ordered In0.875Ga0.125Te in No. 5, Sn(In) defect (site 5 of 5), 1 in 14 | DFT (LDA) (remark: doubtful: it includes the strain energy of another functional's geometry) | ΔE_sub: 0.7 eV
intermetallic Mn3FeCo4 in No. 123 | r²SCAN+rVV10 | average DOS within approximately ±0.4 eV of the Fermi level: 0.644 states/eV per atom | near-EF spin polarization: 55.46 % | largest local magnetic moment (spin contribution): 3.182 μB
intermetallic YCo2Ga2 in No. 67, Ti(Y) defect, 1 in 6 | hybrid DFT (HSE06) | average DOS within approximately ±0.4 eV of the Fermi level: 0.426 states/eV per atom
intermetallic Zr2TiRh3 (001) surface in No. 71, 14.6 Å film | hybrid DFT (HSE06) | average DOS within approximately ±0.2 eV of the Fermi level: 0.363 states/eV per atom
intermetallic Mo2CrMn3 in No. 166, W(Mo) defect, 1 in 8 | DFT-PBEsol (remark: doubtful: the cells may be in different spin or electronic states, so their differences needn't come from the stated change) | ΔE_sub: -0.1 eV
La3CuSnSe7 (lanthanum copper tin selenide) in No. 173, Br(Se) defect (site 1 of 3), 1 in 14 | DFT (r2SCAN) | a-axis length: 10.55 Å | c lattice constant: 6.844 Å | average distance from the dopant site to its nearest neighbor: 2.942 Å | change in average atomic volume: 3.035 %
intermetallic Zr2CuZn6, slab model of the (0001) surface, about 11 Å thick (on the ordered crystal's own axes), with Mg for the outermost Zn | hybrid DFT (HSE06) | theoretical band gap: 0.0 eV
HfCrP (hafnium chromium phosphide) in No. 62, (001) surface plane, 7.5 Å film | DFT-PBEsol | surface energy: 2.4 J m⁻²